Calculated properties

Crystal; System; Method; Remark; Quadrupole coupling C_Q of ¹¹⁵In [MHz]
low-density a-InGaZnO4 model with ρ = 5.24 g·cm⁻³; "In atom (bonded to 4 O; 3.07 Å from the defect) at interstitial H (charge +1; as a hydroxyl; nearest metals Ga at 2.5 Å, Ga at 2.6 Å, Zn at 2.6 Å, In at 2.7 Å and Ga at 2.9 Å)"; LAK on r²SCAN geometries; "such values missed their lab check, which had only other elements; a learned potential made the glass"; 278